First-principles data

r2SCAN+rVV10 gives AlInN₂ (010) [wurtzite (10-10)]/HfS₂ (0001) a work of separation W_sep of 0.551 J m-2, a shortest interatomic distance across the interface of 2.72 Å and an interface dipole potential of -0.139 eV.
r2SCAN+rVV10 with HSE06 band edges predicts that 1L-MoSSe (Se side down) contacted by NbS₂ (remark: this method failed a lab check: a barrier's change between two contacts, against spectra) has an electron injection barrier of 1.80 eV and a hole injection barrier of 0.143 eV.
r2SCAN+rVV10 gives a film of Co (0001) on tetragonal zirconia-structured ZrO₂ (101) (remark: this method failed a lab check: a work of adhesion's change between two substrates) a work of separation W_sep of 1.34 J m-2, a work of adhesion (capped at twice the metal surface energy) of 1.34 J m-2 and a contact angle of 118 °. As measured, Co on ZrO2 has a work of adhesion of 0.95 J/m² (liquid metal).
r2SCAN+rVV10 with HSE06 band edges predicts that P-3m1 La2O3(0001) on P-3m1 SrMg2Sb2(0001) has a valence band lineup (La₂O₃ measured from SrMg₂Sb₂) of -3.23 eV and a conduction band lineup (La₂O₃ measured from SrMg₂Sb₂) of 0.754 eV.